Computed values

Calculations on the Cs<sub>2</sub>PbF<sub>2</sub>Cl<sub>2</sub>(1 0 0) surface (space group I4/mmm, tetragonal) (d<sub>slab</sub> = 9.7 Å) with MS-B86bl (remark: doubtful: it includes the strain energy of another functional's geometry) yield an E<sub>surf</sub> of 0.11 J m⁻². Calculations on the LuMn<sub>2</sub>Ge<sub>2</sub>(1 0 0) surface (space group I4/mmm, tetragonal) (d<sub>slab</sub> = 3.8 Å) with r²SCAN (remark: doubtful) yield an E<sub>surf</sub> of 1.43 J m⁻². With GGA-PBEsol, we obtain for the NiCu<sub>5</sub>(0 1 0) surface (space group Amm2, orthorhombic) (d<sub>slab</sub> = 5.0 Å) an E<sub>surf</sub> of 2.07 J m⁻². Calculations on the K<sub>2</sub>SrZn<sub>2</sub>S<sub>4</sub>(0 1 0) surface (space group C2/m, monoclinic) (d<sub>slab</sub> = 6.0 Å) with r²SCAN yield an E<sub>surf</sub> of 0.58 J m⁻². Calculations on the Au<sub>2</sub>AgAl(1 1 0) surface (space group P4/mmm, tetragonal) (d<sub>slab</sub> = 4.4 Å) with r²SCAN yield an E<sub>surf</sub> of 0.98 J m⁻². With r²SCAN, we obtain for the Ta<sub>3</sub>Ni<sub>4</sub>(1 0 0) surface (space group I4/mmm, tetragonal) (d<sub>slab</sub> = 6.3 Å) an E<sub>surf</sub> of 3.12 J m⁻². Calculations on the NbIrB<sub>3</sub>(0 0 1) surface (space group Cmcm, orthorhombic) (d<sub>slab</sub> = 7.9 Å) with PET-MAD-S 1.6 (machine-learned potential) yield an E<sub>surf</sub> of 2.48 J m⁻². With DFT-LDA, we obtain for the CaInClBr<sub>2</sub>(1 0 0) surface (space group Cmcm, orthorhombic) (d<sub>slab</sub> = 8.5 Å) (remark: doubtful: it includes the strain energy of another functional's geometry) an E<sub>surf</sub> of 0.38 J m⁻². Calculations on the KTlCdSnTe<sub>4</sub>(0 1 0) surface (space group I222, orthorhombic) (d<sub>slab</sub> = 12.6 Å) with HSEsol (remark: doubtful: it includes the strain energy of another functional's geometry) yield an E<sub>surf</sub> of 0.18 J m⁻². With AM05, we obtain for the Rb<sub>2</sub>VCl<sub>3</sub>F(1 0 0) surface (space group Immm, orthorhombic) (d<sub>slab</sub> = 4.2 Å) (remark: not the ground state; doubtful: it includes the strain energy of another functional's geometry) an E<sub>surf</sub> of 0.29 J m⁻². With MACE-MPA-0 (machine-learned potential), we obtain for the Pu<sub>2</sub>Ni<sub>2</sub>Sn(1 0 0) surface (space group P4/mbm, tetragonal) (d<sub>slab</sub> = 3.5 Å) (remark: not the ground state) an E<sub>surf</sub> of 1.15 J m⁻². With r²SCAN, we obtain for the Sc<sub>2</sub>NiCu<sub>6</sub>(1 0 0) surface (space group C2/m, monoclinic) (d<sub>slab</sub> = 10.9 Å) an E<sub>surf</sub> of 1.88 J m⁻². Calculations on the (110) surface of Co4AgAl5 (space group P4/mmm) (8.0 Å film) with DFT-LDA (remark: doubtful: it includes the strain energy of another functional's geometry) yield an E<sub>surf</sub> of 2.22 J m⁻². Calculations on the Mg<sub>2</sub>YAu(0 0 1) surface (space group Cmcm, orthorhombic) (d<sub>slab</sub> = 12.0 Å) with GGA-PBEsol yield an E<sub>surf</sub> of 1.04 J m⁻². Calculations on the (11-20) surface of NiAgAl3 (space group R3m) (5.7 Å film) with BEEF-vdW (remark: doubtful: it includes the strain energy of another functional's geometry) yield an E<sub>surf</sub> of 1.15 J m⁻². With SCAN+rVV10, we obtain for the Au<sub>2</sub>Cu<sub>3</sub>Al<sub>2</sub>(0 0 1) surface (space group C2/m, monoclinic) (d<sub>slab</sub> = 18.9 Å) (remark: doubtful: it includes the strain energy of another functional's geometry) an E<sub>surf</sub> of 1.57 J m⁻². With SCAN, we obtain for the gallium orthotantalate(1 1 0) surface (space group C2/m, monoclinic) (d<sub>slab</sub> = 10.8 Å) (remark: doubtful: it includes the strain energy of another functional's geometry) an E<sub>surf</sub> of 0.89 J m⁻². With DFT-LDA, we obtain for the Zn<sub>2</sub>NI(1 0 0) surface (space group Pnma, orthorhombic) (d<sub>slab</sub> = 9.5 Å) (remark: doubtful: it includes the strain energy of another functional's geometry) an E<sub>surf</sub> of 0.74 J m⁻². With SevenNet-l3i5 (machine-learned potential), we obtain for the magnesium hafnate(10-11) surface (space group R-3, rhombohedral) (d<sub>slab</sub> = 4.4 Å) an E<sub>surf</sub> of 0.76 J m⁻². Calculations on the CaNiGa<sub>4</sub>(0 0 1) surface (space group Pmma, orthorhombic) (d<sub>slab</sub> = 13.6 Å) with GGA-PBEsol yield an E<sub>surf</sub> of 0.80 J m⁻². With r²SCAN, we obtain for the La<sub>3</sub>NiIn<sub>3</sub>Ge<sub>2</sub>(10-10) surface (space group P-62m, hexagonal) (d<sub>slab</sub> = 12.9 Å) an E<sub>surf</sub> of 0.85 J m⁻². With HSE, we obtain for the Mn<sub>2</sub>AlSi(1 0 0) surface (space group I4/mmm, tetragonal) (d<sub>slab</sub> = 5.6 Å) (remark: doubtful: it includes the strain energy of another functional's geometry) an E<sub>surf</sub> of 0.86 J m⁻². Calculations on the Ir<sub>3</sub>Cu<sub>4</sub>Al<sub>3</sub>(1 0 0) surface (space group P2/m, monoclinic) (d<sub>slab</sub> = 11.3 Å) with GGA-PBEsol yield an E<sub>surf</sub> of 2.03 J m⁻². Calculations on the MgTaRh<sub>2</sub>(1 1 0) surface (space group P4/mmm, tetragonal) (d<sub>slab</sub> = 10.7 Å) with r²SCAN (remark: doubtful: it includes the strain energy of another functional's geometry) yield an E<sub>surf</sub> of 1.87 J m⁻². Calculations on the (001) surface of Ti2VCN2 (space group I4/mmm) (12.7 Å film) with DFT-LDA (remark: doubtful: it includes the strain energy of another functional's geometry) yield an E<sub>surf</sub> of 1.45 J m⁻². With GGA-PBEsol, we obtain for the (10-10) surface of Y3MnAl3Si2 (space group P-62m) (11.8 Å film) (remark: not the ground state) an E<sub>surf</sub> of 1.55 J m⁻². Calculations on the In<sub>2</sub>AlPAs<sub>2</sub>(1 0 0) surface (space group I-4m2, tetragonal) (d<sub>slab</sub> = 8.3 Å) with SCAN+rVV10 (remark: doubtful: it includes the strain energy of another functional's geometry) yield an E<sub>surf</sub> of 0.79 J m⁻². With r2SCAN+rVV10+SOC, we obtain for the (001) surface of SrPb2F6 (space group Immm) (12.4 Å film) an E<sub>surf</sub> of 0.42 J m⁻². Calculations on the Pt<sub>8</sub>Sn(0 0 1) surface (space group I4/mmm, tetragonal) (d<sub>slab</sub> = 5.9 Å) with HSE12s (remark: doubtful: it includes the strain energy of another functional's geometry) yield an E<sub>surf</sub> of 1.85 J m⁻². Calculations on the CuZnAs(1 1 0) surface (space group F-43m, cubic) (d<sub>slab</sub> = 8.1 Å) with r²SCAN yield an E<sub>surf</sub> of 0.79 J m⁻². Calculations on the Mg<sub>2</sub>MnPd<sub>3</sub>(10-10) surface (space group P-3m1, trigonal) (d<sub>slab</sub> = 3.8 Å) with GGA-PBEsol (remark: not the ground state) yield an E<sub>surf</sub> of 1.58 J m⁻². With HSE, we obtain for the HfTa<sub>5</sub>Mo<sub>4</sub>(1 0 1) surface (space group P4/mmm, tetragonal) (d<sub>slab</sub> = 12.6 Å) (remark: doubtful: it includes the strain energy of another functional's geometry) an E<sub>surf</sub> of 2.99 J m⁻².